* NiPtGeSi [Pm, #6], at 10 gigapascals: PBE longest Ge–X distance (X = first-shell neighbor) 2.686 Å, change in cell volume -5.526 %